First-principles data

formula  symmetry  system  method  remark  isotropic component of the ¹⁷⁷Hf hyperfine tensor [MHz]  ¹⁷⁷Hf anisotropic hyperfine parameter b (A∥ = a + 2b) [MHz]
monoclinic HfO2  P21/c  Ti on Hf's site next to interstitial Li, charge 0, spin 1/2, about C1 symmetry, nucleus: Hf with 7 O at 2.04 to 2.25 Å, 3.37 Å from the atom with the most spin  HSE06  hardly checked against measurements for such a metal; the isotropic part lacks core polarization  6.36  -0.20